Formula, System, Functional, Remark, ¹⁷O quadrupolar coupling constant C_Q [MHz]
a-InGaZnO4 (cooling rate 3 K/ps), "O atom (bonded to 1 In and 2 Ga; 2.08 Å from the defect) at interstitial H (charge -1; as a hydroxyl; nearest metals Ga at 2.4 Å, In at 2.7 Å, Ga at 2.7 Å, In at 2.9 Å and Ga at 3.2 Å)", HSE06 on r2SCAN geometries, "such values missed their lab check; a learned potential made the glass; it may ionize in a larger cell; metals trap two of the electrons, and in HSE06 such forms are almost never as stable as charge +1", 4.98